crystal	space group	method	remark	ΔH_f [eV/atom]	measured
ZrTa₂C₃	No. 164	DFT (LDA)	doubtful: it includes the strain energy of another functional's geometry	-0.8	-
AsSbSeTe₂	No. 8	DFT-PBEsol	-	-0.1	-
TiVSi4	P21/m	PET-MAD-S 1.6 (machine-learned potential)	-	-0.4	-
AuSb₂	No. 225	SevenNet-0 (machine-learned potential)	-	0.0	AuSb2 (Pa-3): formation enthalpy -19.5 kJ/mol (298 K)
rocksalt NbN	-	DFT-PBE	doubtful: it includes the strain energy of another functional's geometry	-1.0	NbN (phase not stated): formation enthalpy -59 kcal/mol (298 K)
B35 FeGe	-	DFT-r2SCAN	doubtful	0.0	-
SrGeCO	No. 156	DFT-PBE	-	0.1	-
MgMn₃O₇	No. 148	PBE+U	-	-2.1	-
LaFePtSn2	I-4m2	DFT-r2SCAN	doubtful: it includes the strain energy of another functional's geometry	-0.6	-
HfTaSi	No. 46	DFT-PBEsol	-	-0.7	-
ScGe₂InTe₅	No. 156	LAK	doubtful: it includes the strain energy of another functional's geometry	-0.4	-
BiTiO₃	No. 160	AM05	doubtful: it includes the strain energy of another functional's geometry	-2.2	-